Computed values

Calculations on the (100) surface plane of titanium indium nitride Ti3InN (#12) (4.4 Å film) with r2SCAN+SOC yield a WF of 3.86 eV. Calculations on the (110) surface plane of Ca-Y-Cu compound CaY2Cu (#123) (12.4 Å film) with DFT-LDA yield a WF of 3.12 eV. Calculations on a chlorine atom occupying a selenium lattice site (Cl_{Se}) in a sheet of PtSSe (1 in 12) with AM05 (remark: doubtful) yield a WF of 4.91 eV. With r2SCAN+D3(BJ), we obtain for a sheet of ordered CuS0.5Te0.5 (#99) (2 layers) (remark: doubtful) a WF of 6.37 eV. Experimentally, Cu3Ge (ε1 (orthorhombic), Pmmn) has a work function of 4.47 eV (film, epitaxial on c-plane sapphire, twinned, average over surface, KPFM). With mBEEF, we obtain for the (100) copper germanide surface (#139) (14.7 Å film) a WF of 4.72 eV. With r2SCAN+SOC, we obtain for the (10-10) surface plane of Ca-Rh-Zn compound Ca2RhZn3 (#194) (9.2 Å film) a WF of 2.60 eV. With SOGGA, we obtain for the (11-20) Zr4Sb2AsP surface (#164) (9.6 Å film) a WF of 3.93 eV. With HISS, we obtain for the (110) surface plane of Ti-W-Co compound Ti5WCo4 (#123) (6.4 Å film) a WF of 4.61 eV.